Simulation summary

Within HSE06, Zr3Pd4SbPAs2 (space group Fmm2) is found to have a ρ of 7.418 g/cm^3, a mean nearest-neighbour distance of 2.592 Å, an a-axis lattice constant of 8.578 Å, a lattice constant b of 8.808 Å, a lattice parameter c of 11.88 Å and an average bond length from Sb to its 4 closest atoms of 2.698 Å. Within r2SCAN, TaNb3Zn12 (space group P-6m2) is found to have a ρ of 8.358 g/cm^3, a mean nearest-neighbour distance of 2.710 Å, an a-axis lattice constant of 5.660 Å, a lattice parameter c of 8.908 Å, an average bond length from Ta to its 12 closest atoms of 2.841 Å and an average bond length from Nb to its 12 closest atoms of 2.843 Å. Within HSE06, CdHgMg$_{2}$Te$_{8}$Zn$_{4}$ (space group Amm2, no. 38) is found to have a ρ of 5.388 g/cm^3, a mean nearest-neighbour distance of 2.710 Å, an a-axis lattice constant of 8.909 Å, a lattice constant b of 8.907 Å, a lattice parameter c of 12.77 Å and an average bond length from Cd to its 4 closest atoms of 2.826 Å. Within r2SCAN, CoGe$_{2}$Mo$_{2}$Ni (space group Pmc2$_{1}$, no. 26) is found to have a ρ of 9.433 g/cm^3, a mean nearest-neighbour distance of 2.409 Å, an a-axis lattice constant of 3.629 Å, a lattice constant b of 7.146 Å, a lattice parameter c of 6.174 Å and an average bond length from Co to its 4 closest atoms of 2.321 Å. Within r2SCAN, SrAgGa6 (space group P4/mmm) is found to have a ρ of 6.291 g/cm^3, a mean nearest-neighbour distance of 2.696 Å, an a-axis lattice constant of 4.539 Å, a lattice parameter c of 7.863 Å and an average bond length from Ga to its 5 closest atoms of 2.637 Å. Within r2SCAN, Ga$_{3}$GePb$_{2}$Sr$_{3}$Zn$_{6}$ (space group Fmm2, no. 42) is found to have a ρ of 6.771 g/cm^3, a mean nearest-neighbour distance of 2.754 Å, an a-axis lattice constant of 6.258 Å, a lattice constant b of 18.87 Å, a lattice parameter c of 11.23 Å and an average bond length from Ge to its 5 closest atoms of 2.604 Å. GeSe$_{8}$Si$_{2}$Sn (space group C2, no. 5) was studied in HSE06, where its ρ equals 4.218 g/cm^3, its mean nearest-neighbour distance equals 2.307 Å, its a-axis lattice constant equals 8.537 Å, its lattice constant b equals 9.491 Å, its lattice parameter c equals 8.544 Å and its conventional unit cell angle β equals 90.03 °. GeSb3 (space group R-3m) was studied in r2SCAN, where its ρ equals 6.282 g/cm^3, its mean nearest-neighbour distance equals 2.744 Å, its a-axis lattice constant equals 8.311 Å, its lattice parameter c equals 11.61 Å, its average bond length from Sb to its 3 closest atoms equals 2.822 Å and its average bond length from Ge to its 3 closest atoms equals 2.744 Å. ClI$_{5}$NbRb (space group P1, no. 1) was studied in PBEsol, where its ρ equals 4.660 g/cm^3, its mean nearest-neighbour distance equals 2.755 Å, its a-axis lattice constant equals 6.778 Å, its lattice constant b equals 6.912 Å, its lattice parameter c equals 6.947 Å and its ⟨d$_{NN}$⟩ for Cl equals 2.342 Å. As$_{3}$BiMg$_{4}$Rb$_{4}$ (space group I4mm, no. 107) was studied in HSE06, where its ρ equals 3.926 g/cm^3, its mean nearest-neighbour distance equals 3.032 Å, its a-axis lattice constant equals 6.647 Å, its lattice parameter c equals 16.71 Å, its average bond length from As to its 4 closest atoms equals 2.740 Å and its average bond length from Bi to its 4 closest atoms equals 2.954 Å. TiCr2MnO8 (space group Cm) was studied in r2SCAN, where its ρ equals 4.185 g/cm^3, its mean nearest-neighbour distance equals 1.816 Å, its a-axis lattice constant equals 11.89 Å, its lattice constant b equals 3.746 Å, its lattice parameter c equals 6.234 Å and its conventional unit cell angle β equals 107.0 °. BiSc$_{3}$Se$_{6}$ (space group P2$_{1}$/m, no. 11) was studied in r2SCAN, where its ρ equals 5.601 g/cm^3, its mean nearest-neighbour distance equals 2.728 Å, its a-axis lattice constant equals 11.34 Å, its lattice constant b equals 3.981 Å, its lattice parameter c equals 11.41 Å and its conventional unit cell angle β equals 109.8 °. Within HSE06, BrClCs$_{2}$F$_{4}$Pt (space group I4mm, no. 107) is found to have a ρ of 4.806 g/cm^3, a mean nearest-neighbour distance of 2.351 Å, an a-axis lattice constant of 7.219 Å, a lattice parameter c of 8.647 Å, a ⟨d$_{NN}$⟩ for Cl of 2.313 Å and a ⟨d$_{NN}$⟩ for Br of 2.443 Å. Within r2SCAN, AgNaO$_{7}$Te$_{2}$ (space group Imma, no. 74) is found to have a ρ of 5.990 g/cm^3, a mean nearest-neighbour distance of 1.981 Å, an a-axis lattice constant of 7.230 Å, a lattice constant b of 10.08 Å, a lattice parameter c of 7.581 Å and an average bond length from Ag to its 2 closest atoms of 2.475 Å. Au2AsPO8 (space group C2) was studied in r2SCAN, where its ρ equals 5.919 g/cm^3, its mean nearest-neighbour distance equals 1.685 Å, its a-axis lattice constant equals 7.893 Å, its lattice constant b equals 5.728 Å, its lattice parameter c equals 7.845 Å and its conventional unit cell angle β equals 96.67 °. C$_{4}$Cr$_{5}$O$_{4}$V$_{3}$ (space group Cm, no. 8) was studied in PBEsol (remark: doubtful: the cells may be in different spin or electronic states, so their differences needn't come from the stated change), where its ρ equals 6.142 g/cm^3, its mean nearest-neighbour distance equals 1.981 Å, its a-axis lattice constant equals 19.87 Å, its lattice constant b equals 2.918 Å, its lattice parameter c equals 5.056 Å and its conventional unit cell angle β equals 104.6 °. Within HSE06, H$_{8}$Hf$_{3}$Se$_{4}$Zr (space group R3m, no. 160) is found to have a ρ of 8.236 g/cm^3, a mean nearest-neighbour distance of 2.165 Å, an a-axis lattice constant of 6.956 Å, a lattice parameter c of 13.72 Å, an average bond length from Hf to its 6 closest atoms of 2.086 Å and an average bond length from Zr to its 6 closest atoms of 2.097 Å. Within r2SCAN+rVV10, Bi$_{2}$In$_{3}$S$_{6}$Sb (space group Cm, no. 8) is found to have a ρ of 5.588 g/cm^3, a mean nearest-neighbour distance of 2.704 Å, an a-axis lattice constant of 7.003 Å, a lattice constant b of 12.18 Å, a lattice parameter c of 7.864 Å and a conventional unit cell angle β of 107.5 °. Within r2SCAN, Zr3TaC2 (space group P-3m1) is found to have a ρ of 8.107 g/cm^3, a mean nearest-neighbour distance of 2.252 Å, an a-axis lattice constant of 6.532 Å, a lattice parameter c of 5.306 Å, an average bond length from Ta to its 3 closest atoms of 2.181 Å and an average bond length from Zr to its 3 closest atoms of 2.307 Å. Ti3Co3NiPtAl2 (space group Cm) was studied in r2SCAN, where its ρ equals 7.835 g/cm^3, its mean nearest-neighbour distance equals 2.530 Å, its a-axis lattice constant equals 12.65 Å, its lattice constant b equals 4.195 Å, its lattice parameter c equals 5.215 Å and its conventional unit cell angle β equals 105.8 °. Within r2SCAN, HfO$_{12}$Sc$_{6}$Zr (space group Pm, no. 6) is found to have a ρ of 5.507 g/cm^3, a mean nearest-neighbour distance of 2.106 Å, an a-axis lattice constant of 8.495 Å, a lattice constant b of 3.118 Å, a lattice parameter c of 8.711 Å and a conventional unit cell angle β of 107.1 °. Within PBEsol, Ag2Au2Sn (space group Cm) is found to have a ρ of 13.50 g/cm^3, a mean nearest-neighbour distance of 2.865 Å, an average bond length from Ag to its 12 closest atoms of 2.936 Å and an average bond length from Au to its 12 closest atoms of 2.937 Å. Within r2SCAN, AlGa$_{3}$P$_{2}$Sb$_{2}$ (space group Pm, no. 6) is found to have a ρ of 4.631 g/cm^3, a mean nearest-neighbour distance of 2.435 Å, an a-axis lattice constant of 6.704 Å, a lattice constant b of 4.085 Å, a lattice parameter c of 7.093 Å and a conventional unit cell angle β of 90.14 °. Within PBEsol, GeLa$_{2}$SiZn$_{2}$ (space group C222$_{1}$, no. 20) is found to have a ρ of 6.431 g/cm^3, a mean nearest-neighbour distance of 2.685 Å, an a-axis lattice constant of 6.014 Å, a lattice constant b of 14.54 Å, a lattice parameter c of 6.014 Å and an average bond length from Si to its 3 closest atoms of 2.418 Å. Cu$_{4}$Hf$_{2}$Si$_{4}$Ti (space group Immm, no. 71) was studied in r2SCAN, where its ρ equals 8.194 g/cm^3, its mean nearest-neighbour distance equals 2.438 Å, its a-axis lattice constant equals 3.890 Å, its lattice constant b equals 6.255 Å, its lattice parameter c equals 12.85 Å and its average bond length from Hf to its 6 closest atoms equals 2.795 Å. Ag$_{2}$Au$_{4}$HgInMg$_{4}$ (space group P2/m, no. 10) was studied in r2SCAN, where its ρ equals 10.71 g/cm^3, its mean nearest-neighbour distance equals 2.778 Å, its a-axis lattice constant equals 5.782 Å, its lattice constant b equals 4.683 Å, its lattice parameter c equals 8.112 Å and its conventional unit cell angle β equals 90.49 °. Within PBEsol, BeCl$_{6}$GeKNa (space group R3, no. 146) is found to have a ρ of 2.183 g/cm^3, a mean nearest-neighbour distance of 2.309 Å, an a-axis lattice constant of 6.776 Å, an average bond length from K to its 6 closest atoms of 3.129 Å and an average bond length from Na to its 6 closest atoms of 2.847 Å. Co$_{2}$GeIrNi$_{3}$Si$_{5}$ (space group Pmm2, no. 25) was studied in r2SCAN, where its ρ equals 8.142 g/cm^3, its mean nearest-neighbour distance equals 2.322 Å, its a-axis lattice constant equals 2.897 Å, its lattice constant b equals 3.413 Å, its lattice parameter c equals 14.42 Å and its average bond length from Co to its 6 closest atoms equals 2.397 Å. BaCaNSbSr (space group Pmmm, no. 47) was studied in r2SCAN, where its ρ equals 4.702 g/cm^3, its mean nearest-neighbour distance equals 2.779 Å, its average bond length from Ca to its 2 closest atoms equals 2.461 Å and its average bond length from Ba to its 2 closest atoms equals 2.724 Å. Within r2SCAN, AlCu$_{12}$Ti$_{3}$ (space group Fmm2, no. 42) is found to have a ρ of 7.747 g/cm^3, a mean nearest-neighbour distance of 2.537 Å, an a-axis lattice constant of 8.568 Å, a lattice constant b of 10.44 Å, a lattice parameter c of 8.940 Å and an average bond length from Ti to its 12 closest atoms of 2.617 Å. W2Re2MoS6Se4 (space group Cm) was studied in r2SCAN+D3(BJ), where its ρ equals 7.857 g/cm^3, its mean nearest-neighbour distance equals 2.414 Å, its a-axis lattice constant equals 15.79 Å, its lattice constant b equals 3.180 Å, its lattice parameter c equals 11.33 Å and its conventional unit cell angle β equals 93.19 °. In$_{7}$La$_{4}$Li$_{2}$MgPt$_{2}$ (space group P1, no. 1) was studied in r2SCAN, where its ρ equals 7.676 g/cm^3, its mean nearest-neighbour distance equals 2.879 Å, its a-axis lattice constant equals 5.961 Å, its lattice constant b equals 8.841 Å, its lattice parameter c equals 8.844 Å and its average bond length from Mg to its 12 closest atoms equals 3.250 Å.